DFT results

When the dissociation step *CCHCHCHCCHCHC → *CHCHCHC + *CCHCHC on I/Rh(111) with 3.0 I atoms per nm² already on the surface (surface cell area 1.01 nm²) is calculated with harmonic transition-state theory on r2SCAN+rVV10//rev-vdW-DF2 (remark: the same calculation in rev-vdW-DF2 missed its lab check on clean surfaces' barriers; the slab's lower magnetic state isn't used), the lg(k_fwd/s⁻¹) at 200 °C is 0.6, the lg(k_fwd/s⁻¹) at 300 °C is 2.9, the lg(k_fwd/s⁻¹) at 400 °C is 4.6 and the log10 of the reverse reaction rate per site in s⁻¹ at unit coverages and 300 °C is -0.9. We ran harmonic transition-state theory on RPBE//rev-vdW-DF2 on conversion of the ring species cyclo[CH(CH2CH3)CH2CH2CH2CH2CH2]* to cyclo[C(CH2CH3)CH2CH2CH2CH2CH2]* with release of H* onto Ru(0001) (remark: the reactant is unbound in this method, so this means little) and found that its lg(k_fwd/s⁻¹) at 200 °C is 0.7, its lg(k_fwd/s⁻¹) at 300 °C is 2.9 and its lg(k_fwd/s⁻¹) at 400 °C is 4.4. We ran harmonic transition-state theory on optB88-vdW//rev-vdW-DF2 on dissociation of adsorbed SiHF into SiH* and F* on Si-terminated t-WSi2(112) (tetragonal) (remark: the same calculation in rev-vdW-DF2 missed its lab check on barriers; the surface itself rearranges) and found that its lg(k_fwd/s⁻¹) at 200 °C is 5.2, its lg(k_fwd/s⁻¹) at 300 °C is 6.5, its lg(k_fwd/s⁻¹) at 400 °C is 7.4 and its log10 of the reverse reaction rate per site in s⁻¹ at unit coverages and 300 °C is 3.8. We ran harmonic transition-state theory on r2SCAN+rVV10//rev-vdW-DF2 on *CH2CH → *C2H2 + *H on the Al/Co-terminated CoAl(110) facet (remark: the same calculation in rev-vdW-DF2 missed its lab check on barriers; the slab's lower magnetic state isn't used) and found that its lg(k_fwd/s⁻¹) at 200 °C is 9.0, its lg(k_fwd/s⁻¹) at 300 °C is 9.7, its lg(k_fwd/s⁻¹) at 400 °C is 10.2 and its log10 of the reverse reaction rate per site in s⁻¹ at unit coverages and 300 °C is 0.0. We ran harmonic transition-state theory on rev-vdW-DF2 on *Ti(NH3)Br → *Ti(NH3) + *Br on the N/Ti-terminated TiN(100) facet (remark: this method missed its lab check on barriers) and found that its lg(k_fwd/s⁻¹) at 200 °C is 1.8, its lg(k_fwd/s⁻¹) at 300 °C is 3.9 and its lg(k_fwd/s⁻¹) at 400 °C is 5.4. When the reaction CH2CHCH2* + O* → CH2CCH2* + OH* on Cu(111) is calculated with harmonic transition-state theory on RPBE//rev-vdW-DF2, the log10 of the forward rate constant in s⁻¹ at 200 °C, per site at unit coverages is 1.9, the log10 of the forward rate constant in s⁻¹ at 300 °C, per site at unit coverages is 3.8, the log10 of the forward rate constant in s⁻¹ at 400 °C, per site at unit coverages is 5.2 and the log10 of the reverse reaction rate per site in s⁻¹ at unit coverages and 300 °C is 7.6. We ran harmonic transition-state theory on optB88-vdW//rev-vdW-DF2 on the decomposition of surface-bound CH2CH(CH)O to surface-bound CH2CH(C)O and hydrogen adatom on Mo(111) (remark: the same calculation in rev-vdW-DF2 missed its lab check on barriers) and found that its lg(k_fwd/s⁻¹) at 200 °C is 10.3, its lg(k_fwd/s⁻¹) at 300 °C is 10.8, its lg(k_fwd/s⁻¹) at 400 °C is 11.1 and its log10 of the reverse reaction rate per site in s⁻¹ at unit coverages and 300 °C is 4.2. We ran harmonic transition-state theory on RPBE//rev-vdW-DF2 on Ir(CH2CHCH2)3(ads) → Ir(CH2CHCH2)2(ads) + CH2CHCH2(ads) on Ir(111) (remark: only an estimate, as no saddle converged; the reactant is unbound in this method, so this means little) and found that its lg(k_fwd/s⁻¹) at 200 °C is 2.6, its lg(k_fwd/s⁻¹) at 300 °C is 4.4 and its lg(k_fwd/s⁻¹) at 400 °C is 5.6. When CCCC(ads) → 2 C2(ads) on Al3Sc(111) with Al/Sc termination is calculated with harmonic transition-state theory on rev-vdW-DF2 (remark: this method missed its lab check on barriers), the lg(k_fwd/s⁻¹) at 200 °C is 4.1, the lg(k_fwd/s⁻¹) at 300 °C is 5.7 and the lg(k_fwd/s⁻¹) at 400 °C is 6.8. When the reaction Ni(iPr-amd)* + H* → Ni* + HiPr-amd* on Ni/Si-terminated NiSi(111) (HiPr-amd: N,N'-diisopropylacetamidine, iPr-amd: N,N'-diisopropylacetamidinate) is calculated with harmonic transition-state theory on RPBE//rev-vdW-DF2 (remark: no saddle was found on the path), the log10 of the forward rate constant in s⁻¹ at 200 °C, per site at unit coverages is -4.5, the log10 of the forward rate constant in s⁻¹ at 300 °C, per site at unit coverages is -1.2, the log10 of the forward rate constant in s⁻¹ at 400 °C, per site at unit coverages is 1.2 and the log10 of the reverse reaction rate per site in s⁻¹ at unit coverages and 300 °C is 7.2. When the reaction SiHI* → SiI* + H* on Si-terminated C54-TiSi2(111) is calculated with harmonic transition-state theory on r2SCAN+rVV10//rev-vdW-DF2 (remark: the same calculation in rev-vdW-DF2 missed its lab check on barriers), the lg(k_fwd/s⁻¹) at 200 °C is 7.9, the lg(k_fwd/s⁻¹) at 300 °C is 8.8, the lg(k_fwd/s⁻¹) at 400 °C is 9.4 and the log10 of the reverse reaction rate per site in s⁻¹ at unit coverages and 300 °C is 9.5. We ran harmonic transition-state theory on r2SCAN+rVV10//rev-vdW-DF2 on the reaction NO* → N* + O* on N-terminated ε-TaN(10-11) (remark: the same calculation in rev-vdW-DF2 missed its lab check on barriers) and found that its lg(k_fwd/s⁻¹) at 200 °C is 10.4, its lg(k_fwd/s⁻¹) at 300 °C is 10.8, its lg(k_fwd/s⁻¹) at 400 °C is 11.2 and its log10 of the reverse reaction rate per site in s⁻¹ at unit coverages and 300 °C is -15.1.